Relaxed structures from a DFT study of Cd on Ga's site at the Sb core of the 90° Shockley partial in GaSb (F-43m)

They can include metastable forms and reference structures, such as a clean host or a free molecule. Learned potentials proposed many of the starting structures, and made any amorphous part.

The defect in the dipole's cell (CdGa287Sb288, charge -1), relaxed in r2SCAN:
576
Lattice="21.2393 -21.3152 0.0118 23.7565 21.3152 -0.032 0 0 17.3492" pbc="T T T"
Sb 22.117 -18.205 0.012
Ga 24.593 -17.307 0.011
Sb 24.488 -14.651 0.008
Sb 16.969 -14.639 0.01
Ga 19.479 -13.753 0.013
Ga 26.955 -13.717 0.002
Sb 11.89 -11.074 0.021
Sb 19.44 -11.092 0.009
Sb 26.922 -11.076 -0.001
Ga 21.949 -10.214 0.006
Sb 21.975 -7.558 0.007
Sb 29.428 -7.561 -0.005
Ga 24.48 -6.673 0.002
Ga 31.917 -6.687 0.016
Ga 9.303 -6.615 0.017
Ga 16.986 -6.643 0
Sb 9.211 -3.951 0.018
Sb 24.585 -4.023 0.002
Sb 31.948 -4.038 0.013
Ga 4.145 -3.098 0.017
Ga 19.656 -3.109 0.001
Ga 27.076 -3.113 -0.005
Sb 20.006 -0.463 0.002
Ga 1.226 0.452 0.035
Sb 22.865 3.097 -0.002
Sb 38.341 3.064 0.006
Sb 15.52 3.229 -0.001
Ga 18 4.048 0.001
Ga 25.395 4.002 -0.002
Ga 40.836 4.016 -0.01
Sb 33.121 6.648 0.025
Sb 18.071 6.681 0.005
Sb 25.508 6.663 -0.001
Ga 20.556 7.559 -0.003
Ga 28.027 7.557 0.003
Ga 35.64 7.553 -0.004
Sb 13.127 10.177 -0.018
Sb 20.578 10.206 0.001
Sb 28.062 10.221 -0.001
Ga 15.611 11.042 0.025
Ga 23.063 11.107 -0.008
Ga 30.58 11.105 0.012
Sb 23.023 13.763 -0.01
Sb 30.554 13.774 -0.005
Ga 18.052 14.572 -0.016
Ga 25.513 14.662 -0.012
Sb 25.406 17.318 -0.019
Ga 20.398 18.182 -0.017
Sb 3.769 -0.443 0.099
Ga 8.599 0.431 0.078
Ga 33.074 3.968 0.074
Sb 15.582 13.678 0.067
Ga 34.451 -3.26 0.183
Ga 14.947 0.671 0.341
Sb 34.966 -0.68 0.691
Ga 12.658 0.662 1.338
Sb 37.61 -0.656 1.913
Sb 13.227 -3.857 2.003
Sb 11.879 3.152 2.022
Sb 30.628 -11.099 2.143
Ga 13.174 -6.544 2.095
Ga 15.857 -3.047 2.142
Ga 26.254 0.44 2.083
Ga 42.509 0.472 2.14
Sb 26.658 3.094 2.148
Ga 29.228 4.006 2.148
Ga 7.03 4.056 2.12
Ga 14.291 4.142 2.133
Ga 9.418 7.59 2.095
Sb 21.651 17.288 2.149
Ga 24.117 18.197 2.147
Sb 18.384 -18.192 2.178
Ga 20.874 -17.293 2.182
Sb 20.751 -14.641 2.177
Sb 28.19 -14.621 2.152
Ga 15.653 -13.795 2.181
Ga 23.244 -13.756 2.174
Sb 15.65 -11.106 2.172
Sb 23.202 -11.101 2.171
Ga 33.128 -10.287 2.157
Ga 10.623 -10.153 2.195
Ga 18.174 -10.209 2.181
Ga 25.692 -10.203 2.172
Sb 33.111 -7.663 2.162
Sb 25.717 -7.554 2.169
Sb 10.635 -7.456 2.181
Sb 18.21 -7.536 2.188
Ga 20.739 -6.661 2.179
Ga 28.212 -6.666 2.163
Sb 5.454 -3.963 2.195
Sb 20.86 -3.999 2.186
Sb 28.305 -4.015 2.155
Ga 37.995 -3.27 2.164
Ga 30.808 -3.152 2.214
Ga 23.387 -3.097 2.17
Ga 7.962 -3.017 2.231
Sb 31.113 -0.523 2.162
Sb 16.41 -0.433 2.243
Sb 23.706 -0.447 2.167
Ga 18.903 0.441 2.204
Ga 5.082 0.46 2.25
Sb 4.594 3.103 2.169
Sb 19.154 3.096 2.172
Ga 36.914 3.856 2.168
Ga 21.653 3.993 2.168
Sb 36.882 6.571 2.155
Sb 21.77 6.651 2.166
Sb 29.291 6.674 2.178
Sb 14.356 6.751 2.167
Ga 31.841 7.519 2.206
Ga 16.851 7.554 2.174
Ga 24.269 7.559 2.166
Sb 16.858 10.186 2.187
Sb 24.307 10.22 2.165
Sb 31.869 10.214 2.181
Ga 19.333 11.083 2.169
Ga 26.809 11.124 2.165
Sb 19.291 13.73 2.167
Sb 26.785 13.786 2.161
Ga 21.763 14.635 2.159
Ga 29.294 14.689 2.167
Sb 23.771 20.856 2.159
Ga 35.585 -6.814 2.274
Sb 34.277 3.003 2.285
Sb 35.552 -4.184 2.371
Sb 7.673 -0.354 2.415
Ga 33.532 0.427 2.631
Sb 12.667 -0.379 3.87
Ga 12.078 -2.973 4.226
Sb 41.223 -0.464 4.243
Ga 29.892 0.423 4.247
Ga 38.646 0.449 4.194
Ga 10.674 4.106 4.221
Sb 10.657 6.733 4.248
Sb 22.126 -18.201 4.349
Sb 16.969 -14.651 4.343
Sb 24.481 -14.655 4.343
Ga 19.48 -13.761 4.344
Ga 26.959 -13.767 4.336
Sb 19.448 -11.101 4.342
Sb 26.908 -11.123 4.335
Ga 29.39 -10.254 4.32
Ga 14.392 -10.158 4.33
Ga 21.957 -10.215 4.34
Sb 21.991 -7.557 4.339
Sb 29.382 -7.625 4.329
Sb 14.409 -7.464 4.303
Ga 31.887 -6.868 4.343
Ga 24.494 -6.656 4.335
Sb 31.884 -4.26 4.342
Sb 24.613 -4.001 4.331
Ga 27.12 -3.104 4.321
Sb 27.387 -0.451 4.298
Ga 1.246 0.462 4.328
Sb 15.44 3.094 4.276
Sb 22.877 3.1 4.334
Sb 30.431 3.056 4.348
Sb 38.313 3.095 4.316
Sb 8.205 3.228 4.323
Ga 17.928 3.977 4.334
Ga 25.411 3.998 4.312
Ga 40.836 4.003 4.307
Sb 18.041 6.63 4.339
Sb 25.521 6.668 4.328
Ga 20.53 7.526 4.332
Ga 35.624 7.508 4.334
Ga 13.131 7.595 4.333
Ga 28.036 7.585 4.334
Sb 13.121 10.216 4.338
Sb 20.564 10.179 4.331
Sb 28.084 10.254 4.334
Ga 23.048 11.091 4.333
Ga 30.61 11.155 4.339
Sb 23.011 13.748 4.328
Sb 30.619 13.842 4.33
Ga 18.053 14.594 4.344
Ga 25.499 14.647 4.326
Sb 25.383 17.302 4.318
Ga 20.405 18.2 4.312
Ga 24.602 -17.303 4.351
Sb 11.88 -11.105 4.355
Ga 16.956 -6.609 4.354
Ga 9.387 -6.492 4.359
Sb 39.214 -4.073 4.357
Sb 17.043 -3.937 4.364
Sb 9.411 -3.783 4.36
Ga 4.112 -3.112 4.351
Ga 19.618 -3.089 4.351
Sb 3.754 -0.454 4.351
Sb 19.978 -0.443 4.43
Ga 15.152 0.424 4.392
Ga 22.525 0.45 4.367
Sb 33.09 6.591 4.404
Ga 15.622 11.026 4.363
Sb 15.604 13.653 4.401
Ga 34.284 -3.294 4.545
Ga 33.049 3.889 4.462
Ga 8.788 0.662 4.69
Sb 33.816 -0.699 5.086
Ga 11.07 0.65 5.693
Sb 31.164 -0.672 6.276
Sb 37.67 -0.506 6.431
Ga 42.487 0.456 6.417
Sb 11.82 3.137 6.369
Ga 9.43 7.571 6.439
Sb 18.357 -18.204 6.512
Ga 20.855 -17.307 6.516
Sb 20.739 -14.651 6.517
Sb 28.189 -14.614 6.52
Ga 23.236 -13.767 6.515
Ga 15.701 -13.744 6.51
Sb 15.674 -11.072 6.494
Sb 23.192 -11.111 6.512
Sb 30.634 -11.109 6.485
Ga 33.124 -10.267 6.524
Ga 10.621 -10.166 6.523
Ga 18.196 -10.197 6.508
Ga 25.682 -10.218 6.502
Sb 25.701 -7.569 6.506
Sb 33.117 -7.645 6.536
Sb 10.632 -7.469 6.523
Sb 18.231 -7.535 6.503
Ga 20.757 -6.657 6.506
Ga 28.196 -6.708 6.5
Ga 13.167 -6.553 6.493
Sb 28.257 -4.065 6.502
Sb 5.425 -3.998 6.51
Sb 20.881 -4.001 6.502
Sb 13.214 -3.862 6.482
Ga 30.75 -3.274 6.481
Ga 37.963 -3.172 6.507
Ga 23.41 -3.1 6.502
Ga 7.92 -3.046 6.507
Sb 23.754 -0.453 6.516
Ga 26.267 0.471 6.49
Sb 4.594 3.116 6.51
Sb 19.13 3.087 6.508
Sb 26.623 3.118 6.502
Ga 14.307 3.996 6.46
Ga 21.643 3.983 6.498
Ga 29.175 4.003 6.488
Ga 37.035 3.984 6.525
Ga 7.041 4.067 6.52
Sb 14.333 6.645 6.48
Sb 21.76 6.645 6.502
Sb 29.279 6.671 6.504
Sb 36.948 6.655 6.501
Ga 16.82 7.516 6.507
Ga 24.264 7.542 6.496
Ga 31.816 7.546 6.538
Sb 16.847 10.157 6.527
Sb 24.301 10.205 6.499
Sb 31.857 10.229 6.515
Ga 19.328 11.053 6.5
Ga 26.802 11.107 6.502
Sb 19.3 13.699 6.496
Sb 26.771 13.767 6.495
Ga 21.762 14.642 6.494
Ga 29.277 14.659 6.492
Sb 21.655 17.301 6.485
Ga 24.124 18.211 6.485
Sb 23.797 20.872 6.463
Ga 35.601 -6.813 6.578
Sb 35.571 -4.184 6.643
Ga 15.808 -3.008 6.556
Sb 7.332 -0.431 6.612
Ga 18.67 0.447 6.587
Ga 4.853 0.455 6.558
Sb 34.519 3.055 6.634
Sb 16.067 -0.349 6.741
Ga 35.243 0.481 6.956
Sb 11.067 -0.412 8.201
Ga 30.149 0.447 8.535
Sb 14.444 -7.516 8.639
Sb 39.212 -4.106 8.649
Ga 11.708 -3.005 8.552
Sb 27.557 -0.453 8.599
Sb 41.387 -0.468 8.626
Ga 38.903 0.432 8.554
Sb 30.471 3.093 8.637
Ga 10.687 4.084 8.557
Sb 10.649 6.709 8.606
Ga 13.138 7.54 8.647
Sb 22.118 -18.205 8.687
Ga 24.594 -17.307 8.686
Sb 24.489 -14.651 8.683
Sb 16.972 -14.638 8.685
Ga 19.482 -13.749 8.688
Ga 26.956 -13.718 8.676
Sb 11.88 -11.096 8.695
Sb 19.445 -11.087 8.684
Sb 26.923 -11.077 8.674
Ga 14.404 -10.194 8.668
Ga 21.956 -10.204 8.681
Ga 29.416 -10.211 8.653
Sb 29.43 -7.567 8.67
Sb 21.988 -7.545 8.682
Ga 24.497 -6.653 8.678
Ga 31.924 -6.711 8.692
Ga 9.3 -6.618 8.692
Ga 16.984 -6.646 8.675
Sb 31.969 -4.062 8.691
Sb 9.209 -3.954 8.693
Sb 17.105 -3.986 8.669
Sb 24.616 -3.992 8.678
Ga 4.144 -3.097 8.692
Ga 19.657 -3.109 8.676
Ga 27.13 -3.094 8.67
Sb 20.012 -0.462 8.677
Ga 1.225 0.452 8.709
Ga 22.53 0.452 8.662
Sb 8.268 3.107 8.658
Sb 22.86 3.1 8.673
Sb 38.347 3.06 8.68
Sb 15.519 3.229 8.674
Ga 33.071 3.909 8.741
Ga 25.387 4.005 8.673
Ga 40.842 4.017 8.665
Ga 17.999 4.05 8.675
Sb 33.094 6.605 8.696
Sb 18.069 6.683 8.679
Sb 25.503 6.664 8.674
Ga 28.025 7.547 8.677
Ga 35.624 7.522 8.668
Ga 20.553 7.561 8.671
Sb 13.133 10.164 8.656
Sb 20.575 10.208 8.675
Sb 28.06 10.214 8.673
Ga 15.615 11.032 8.696
Ga 23.061 11.107 8.667
Ga 30.578 11.1 8.687
Sb 15.591 13.666 8.735
Sb 23.021 13.764 8.664
Sb 30.552 13.77 8.67
Ga 18.057 14.568 8.657
Ga 25.509 14.666 8.662
Sb 25.404 17.322 8.655
Ga 20.404 18.182 8.656
Sb 3.768 -0.443 8.774
Ga 8.597 0.43 8.752
Ga 34.47 -3.274 8.856
Ga 14.942 0.672 9.014
Sb 34.996 -0.694 9.361
Ga 12.655 0.662 10.012
Sb 37.628 -0.664 10.595
Sb 13.225 -3.86 10.676
Sb 11.878 3.152 10.697
Sb 28.19 -14.623 10.827
Ga 23.246 -13.754 10.848
Sb 15.651 -11.107 10.846
Sb 23.204 -11.099 10.845
Sb 30.629 -11.103 10.818
Ga 33.133 -10.304 10.83
Ga 25.694 -10.201 10.846
Sb 33.123 -7.682 10.832
Sb 25.72 -7.55 10.845
Ga 28.216 -6.67 10.837
Ga 13.172 -6.548 10.768
Sb 28.309 -4.014 10.841
Ga 38.011 -3.279 10.839
Ga 23.398 -3.093 10.846
Ga 15.855 -3.048 10.815
Sb 31.107 -0.499 10.776
Sb 23.735 -0.444 10.83
Ga 26.295 0.454 10.784
Ga 42.51 0.473 10.816
Sb 4.593 3.103 10.844
Sb 19.152 3.098 10.847
Sb 26.643 3.104 10.832
Ga 36.927 3.856 10.841
Ga 21.651 3.997 10.846
Ga 29.216 3.962 10.846
Ga 7.03 4.054 10.795
Ga 14.29 4.14 10.809
Sb 29.295 6.643 10.839
Sb 36.882 6.568 10.831
Sb 14.356 6.749 10.845
Sb 21.766 6.653 10.841
Ga 9.418 7.587 10.77
Ga 24.265 7.558 10.843
Sb 24.304 10.22 10.839
Ga 19.332 11.083 10.845
Ga 26.805 11.128 10.834
Sb 19.291 13.729 10.844
Sb 26.782 13.789 10.832
Ga 21.763 14.635 10.835
Ga 29.292 14.689 10.84
Sb 21.651 17.288 10.825
Ga 24.117 18.199 10.823
Sb 23.771 20.856 10.834
Sb 18.385 -18.191 10.854
Ga 20.875 -17.292 10.857
Sb 20.752 -14.64 10.851
Ga 15.654 -13.796 10.854
Ga 10.62 -10.161 10.868
Ga 18.175 -10.208 10.855
Sb 10.633 -7.463 10.855
Sb 18.213 -7.535 10.861
Ga 35.596 -6.834 10.941
Ga 20.743 -6.657 10.853
Sb 5.452 -3.962 10.869
Sb 20.868 -3.995 10.859
Ga 30.808 -3.159 10.863
Ga 7.961 -3.018 10.905
Sb 16.406 -0.434 10.914
Ga 18.896 0.443 10.873
Ga 5.081 0.46 10.925
Ga 31.839 7.505 10.882
Ga 16.851 7.553 10.85
Sb 16.858 10.185 10.864
Sb 31.866 10.202 10.853
Sb 35.574 -4.208 11.035
Sb 34.283 3.011 10.963
Sb 7.672 -0.355 11.09
Ga 33.554 0.44 11.255
Sb 12.666 -0.38 12.543
Ga 12.078 -2.973 12.899
Sb 41.226 -0.464 12.921
Ga 29.904 0.414 12.918
Ga 38.65 0.448 12.878
Ga 10.673 4.106 12.896
Sb 10.657 6.734 12.924
Sb 22.126 -18.201 13.025
Ga 24.602 -17.303 13.026
Sb 16.969 -14.651 13.017
Sb 24.482 -14.655 13.017
Ga 19.48 -13.761 13.018
Ga 26.96 -13.766 13.01
Sb 11.88 -11.106 13.029
Sb 19.448 -11.1 13.016
Sb 26.909 -11.122 13.009
Ga 29.391 -10.252 12.993
Ga 14.391 -10.159 13.004
Ga 21.957 -10.215 13.014
Sb 21.993 -7.556 13.014
Sb 29.386 -7.622 13.005
Sb 14.409 -7.465 12.977
Ga 31.893 -6.868 12.998
Ga 24.496 -6.655 13.012
Ga 16.956 -6.609 13.027
Ga 9.387 -6.493 13.031
Sb 31.896 -4.259 12.993
Sb 39.217 -4.076 13.038
Sb 24.615 -4 13.008
Sb 17.042 -3.937 13.036
Sb 9.411 -3.783 13.033
Ga 4.111 -3.113 13.026
Ga 19.616 -3.089 13.021
Ga 27.122 -3.103 13.009
Sb 3.754 -0.454 13.027
Sb 27.397 -0.451 12.999
Ga 1.246 0.462 13.004
Ga 22.521 0.452 13.025
Sb 15.44 3.094 12.952
Sb 22.876 3.101 13.009
Sb 30.429 3.051 13.045
Sb 38.314 3.094 12.995
Sb 8.205 3.229 12.998
Ga 17.927 3.978 13.01
Ga 25.411 3.997 13.013
Ga 40.836 4.003 12.982
Sb 18.04 6.632 13.016
Sb 25.52 6.667 13.003
Ga 20.529 7.526 13.01
Ga 35.624 7.506 13.011
Ga 13.131 7.594 13.011
Ga 28.035 7.586 12.991
Sb 13.121 10.216 13.017
Sb 20.563 10.179 13.008
Sb 28.084 10.255 12.995
Ga 15.622 11.025 13.041
Ga 23.048 11.091 13.009
Ga 30.61 11.154 13.01
Sb 23.01 13.748 13.004
Sb 30.619 13.842 13.001
Ga 18.054 14.592 13.022
Ga 25.498 14.646 13
Sb 25.383 17.302 12.993
Ga 20.407 18.199 12.989
Sb 19.975 -0.442 13.092
Ga 15.152 0.424 13.065
Ga 33.044 3.889 13.143
Sb 33.088 6.591 13.082
Sb 15.605 13.651 13.081
Ga 34.307 -3.316 13.194
Ga 8.788 0.662 13.364
Sb 33.855 -0.719 13.676
Ga 11.07 0.65 14.367
Sb 31.265 -0.682 14.871
Sb 11.82 3.138 15.044
Ga 30.761 -3.25 15.12
Sb 37.667 -0.503 15.113
Ga 42.488 0.456 15.096
Ga 14.307 3.998 15.137
Ga 9.43 7.575 15.114
Sb 23.797 20.871 15.139
Sb 18.356 -18.204 15.188
Ga 20.853 -17.307 15.191
Sb 20.739 -14.651 15.192
Sb 28.189 -14.612 15.195
Ga 23.236 -13.767 15.189
Ga 15.7 -13.744 15.184
Sb 15.673 -11.072 15.168
Sb 23.192 -11.111 15.187
Sb 30.633 -11.105 15.16
Ga 33.12 -10.253 15.196
Ga 10.624 -10.159 15.196
Ga 18.195 -10.198 15.182
Ga 25.683 -10.216 15.176
Sb 25.705 -7.568 15.181
Sb 33.109 -7.628 15.208
Sb 10.634 -7.464 15.196
Sb 18.228 -7.536 15.176
Ga 20.752 -6.66 15.179
Ga 28.199 -6.694 15.174
Ga 13.17 -6.549 15.167
Sb 28.265 -4.054 15.185
Sb 5.427 -3.998 15.184
Sb 20.873 -4.004 15.174
Sb 13.215 -3.859 15.156
Ga 37.958 -3.169 15.184
Ga 23.399 -3.104 15.176
Ga 7.921 -3.046 15.181
Ga 15.81 -3.007 15.229
Sb 23.724 -0.455 15.175
Ga 4.854 0.455 15.233
Ga 26.23 0.457 15.188
Sb 4.595 3.116 15.185
Sb 19.13 3.086 15.182
Sb 26.64 3.107 15.187
Ga 21.644 3.98 15.175
Ga 29.187 4.047 15.185
Ga 37.024 3.983 15.2
Ga 7.042 4.069 15.195
Sb 14.333 6.647 15.158
Sb 21.764 6.643 15.177
Sb 29.275 6.705 15.163
Sb 36.947 6.657 15.178
Ga 16.82 7.518 15.185
Ga 24.267 7.543 15.173
Ga 31.819 7.557 15.216
Sb 16.845 10.16 15.207
Sb 24.303 10.205 15.173
Sb 31.861 10.238 15.187
Ga 19.328 11.053 15.178
Ga 26.806 11.104 15.171
Sb 19.299 13.7 15.175
Sb 26.773 13.765 15.167
Ga 21.761 14.642 15.171
Ga 29.279 14.659 15.165
Sb 21.654 17.301 15.163
Ga 24.124 18.21 15.162
Ga 35.596 -6.805 15.254
Sb 35.565 -4.177 15.322
Sb 7.333 -0.431 15.287
Ga 18.672 0.447 15.257
Sb 34.506 3.063 15.316
Sb 16.068 -0.348 15.413
Ga 35.227 0.481 15.603
Sb 11.07 -0.41 16.876
Ga 11.71 -3.002 17.226
Ga 38.899 0.438 17.232
Cd 30.108 0.489 17.163
Ga 10.688 4.086 17.232
Ga 14.412 -10.182 17.343
Ga 29.414 -10.204 17.328
Sb 14.448 -7.507 17.314
Sb 39.204 -4.103 17.328
Sb 17.105 -3.984 17.344
Sb 27.466 -0.51 17.281
Sb 41.382 -0.467 17.302
Ga 22.521 0.449 17.335
Sb 8.269 3.109 17.333
Sb 30.507 3.208 17.314
Sb 10.649 6.712 17.281
Ga 13.135 7.551 17.322
